Computed values

Compound, Symmetry, Theory, Result
NaBaPO4, P3m1, r2SCAN, mean Bader basin volume (Na) 8.6 Å³; mean Bader basin volume (Ba) 23.1 Å³; mean Bader basin volume (P) 2.8 Å³; mean Bader basin volume (O) 16.1 Å³
K2LaCeTe4, P2/m, r2SCAN+rVV10, nearest neighbours (Ce–Te) 3.21 Å; nearest neighbours (La–Te) 3.23 Å; nearest neighbours (K–Te) 3.51 Å
LaRh6Sn3Si, No. 187, r2SCAN, calculated band gap with spin-orbit coupling 0.00 eV
yttrium ultraphosphate, No. 62, r2SCAN, "electrons per atom (filled shells, Y 4d) 1.1; band centre from the valence band top (filled shells, Y 4d) -3.61 eV; electrons per atom (filled shells, P 3p) 1.1; band centre from the valence band top (filled shells, P 3p) -5.89 eV; electrons per atom (filled shells, O 2p) 5.0; band centre from the valence band top (filled shells, O 2p) -2.97 eV"
Ba3NbAs4, No. 62, r2SCAN+rVV10, energy of formation -1.16 eV/atom
MgPdIn5, No. 123, r2SCAN, plasma frequency 7.01 eV; rms Fermi velocity 10.9 ×10⁵ m/s; resistivity times mean free path 11.6 ×10⁻¹⁶ Ω m²; lowest plasma frequency 6.66 eV; highest plasma frequency 7.18 eV; resistivity times mean free path along best axis 11.2 ×10⁻¹⁶ Ω m²
MnIr4Al5, No. 123, r2SCAN, mean Bader basin volume (Mn) 16.2 Å³; mean Bader basin volume (Ir) 23.0 Å³; mean Bader basin volume (Al) 5.4 Å³
CaNi2Sb2, No. 129, r2SCAN, "electrons per atom (filled shells, Ni 3d) 9.0; band centre from the Fermi level (filled shells, Ni 3d) -1.88 eV; electrons per atom (filled shells, Sb 5s) 1.7; band centre from the Fermi level (filled shells, Sb 5s) -9.99 eV; electrons per atom (filled shells, Sb 5p) 3.9; band centre from the Fermi level (filled shells, Sb 5p) -3.73 eV"
CsCo2PuBr8, No. 148, r2SCAN+U+rVV10, volume 32.5 Å³/atom
C8H10, No. 14, r2SCAN+rVV10, elastic constant (C44) 3.9 GPa; elastic constant (C55) 6.5 GPa; elastic constant (C66) 3.7 GPa; elastic constant (C15) -0.2 GPa; elastic constant (C25) -0.8 GPa; elastic constant (C35) -1.9 GPa
LuSCl, No. 59, r2SCAN+rVV10 shifted to the HSE06 gap, refractive index at 589 nm (along a) 2.18; refractive index at 589 nm (along b) 2.29; refractive index at 589 nm (along c) 2.08
NaVTcS3, No. 2, r2SCAN, electron density of states mass 1.9 m_e; effective density of conduction states at 300 K 6.4e+19 per cm³; distance to the next conduction band of its spin 0.31 eV; hole mass 2.9 m_e; hole density of states mass 6.3 m_e; effective density of valence states at 300 K 3.9e+20 per cm³
SrIr2Zn3, No. 191, r2SCAN, nearest neighbours (Ir–Zn) 2.55 Å; nearest neighbours (Sr–Ir) 2.97 Å
C21H14N2O2, P-1, r2SCAN+rVV10, electron mass (at 20° from [101]) 2.7 m_e; electron mass (at 11° from [10−1]) 6.4 m_e; electron mass (at 11° from the normal to the ac plane) 31 m_e
KLuBeF6, No. 11, r2SCAN, field gradient Vzz (K) 0.70 ×10²¹ V/m²; field gradient's asymmetry (K) 0.78; quadrupole coupling size (K) 1.02 MHz; highest NQR line (K) 0.561 MHz; field gradient Vzz (Lu) 9.12 ×10²¹ V/m²; field gradient's asymmetry (Lu) 0.81
C19H19FeN, P21, r2SCAN+rVV10, hole mass (along b) 25 m_e
Al11O15N, No. 1, r2SCAN, bulk modulus 220 GPa
Zr6NiSn2, No. 189, r2SCAN, mean interband ε2 from 800 to 2500 nm 30
C16H16ClNO2S2, No. 7, r2SCAN+rVV10, distance to the next valence band 0.00 eV
La4Pt3Au, No. 25, r2SCAN, absorption of a small sphere in water (400 to 700 nm) 18 μm²/μm³; absorption of a small sphere in water (700 to 1350 nm) 9.1 μm²/μm³
TlV2Cl8, C2/m, r2SCAN+U+rVV10, calculated band gap 0.00 eV
Tl4USe4, No. 12, r2SCAN+rVV10 shifted to the HSE06 gap, refractive index at long wavelengths 2.81; electronic permittivity 7.89; refractive index at 589 nm 3.10; birefringence at long wavelengths 0.040; birefringence at 589 nm 0.049; onset of direct absorption at 1 per μm 2.26 eV
Ni2Pt5Cu2, No. 12, r2SCAN, states at Fermi level with spin-orbit coupling 1.07 per eV per atom; cohesive energy with spin-orbit coupling 4.82 eV/atom
Mg4Ag2Ga5, No. 10, r2SCAN, colour CIELAB (L*) 92; colour CIELAB (a*) -1; colour CIELAB (b*) 2; colour CIELAB (C*) 2